Computed values

(001)-oriented tetragonal P4mm BaTiO₃ sandwiched between SrO-terminated SrRuO₃(001) (bottom) and Au(001) (top), with the electrodes shorted, 17 cation planes thick, ending in TiO2, cubic perovskite SrRuO3 and fcc Au strained to fit the film, abrupt single-domain model, polarized away from the top interface, reached by spontaneous reversal from the opposite polarity / TASK on r2SCAN+rVV10 geometries (remark: not checked against measurements; sensitive to the k-mesh; a band edge is near the Fermi level in r2SCAN+rVV10, so carriers may spill into the film) / Ez in the film (+z along the out-of-plane polarization): -0.1 MV/cm
InAs (F4̄3m), in biaxial tension in (100), equal strains in the plane, free along its normal / r2SCAN / out-of-plane strain at 12% biaxial strain: -14.8 % / out-of-plane strain at 14% biaxial strain: -17.6 % / out-of-plane strain at 16% biaxial strain: -20.4 % / out-of-plane strain at 18% biaxial strain: -23.8 % / out-of-plane strain at 20% biaxial strain: -27.9 % / out-of-plane strain at 21% biaxial strain: -30.2 %
gas-phase DEA channel CoCl₂(thf) + e⁻ → CoCl(thf)⁻ (weakly bound fragment complex) + Cl, thf: tetrahydrofuran / r2SCAN-D4//ωB97X-D3(BJ) (remark: not checked against measurements) / thermochemical threshold Eth(0 K): 3.42 eV
ordered Hf₀.₅Zr₀.₅O₂ (Pc), complex formed by a La-on-Zr substitution and a F-on-O substitution (La_Zr–F_O), polar orthorhombic phase, Hf and Zr in alternate (001) planes, charge +1, spin 1/2, on the O site with 2 Hf and 1 Zr at a mean 2.11 Å, about C1 symmetry / r2SCAN on HSE06 geometries (remark: a lower, rearranged state exists) / total fluorine spin population: 0.00 electrons / total hafnium spin population: -0.01 electrons / total lanthanum spin population: 0.03 electrons / total oxygen spin population: 0.99 electrons / total zirconium spin population: -0.02 electrons
zinc blende ZnS (F4̄3m), N-on-S substitution (N_S), net spin 1 μB at charge 0 and 0 μB at charge -1 / HSE06 (remark: such values missed their lab check) / relaxation energy in charge state -1, from the equilibrium geometry of charge state 0: 1.86 eV
Cu₂O (Pn3̄m), N-on-O substitution (N_O), net spin 1 μB at charge 0 and 0 μB at charge -1 / HISS (remark: the carrier changes its orbital on the way; such barriers missed their lab check, and real ones can be far lower) / Marcus activation energy for hole capture by the defect in charge state -1: 1.22 eV
initially clean rutile GeO₂(110) with 1.9 adsorbed HBr molecules per nm², 1.07 nm² cell / HSE06//r2SCAN+rVV10 (remark: sensitive to the slab's thickness) / energy of the highest occupied electronic state in the slab's upper half, with the vacuum level at zero: -8.47 eV / E_LUMO − E_vac for the upper half of the slab: -4.74 eV
cubic Y2O3 (Ia-3), Ge on Y's site next to N on O's site, charge 0, on the Y site with 6 O at 2.25 to 2.33 Å, atom: Ge with 1 N at 1.83 Å and 3 O at 1.86 to 1.88 Å, part of the defect / PBEsol ΔSCF on r2SCAN geometries (remark: such values missed their lab check) / Ge 2p core-level binding energy shift relative to substitutional Ge on the Y site in charge state +1: -0.92 eV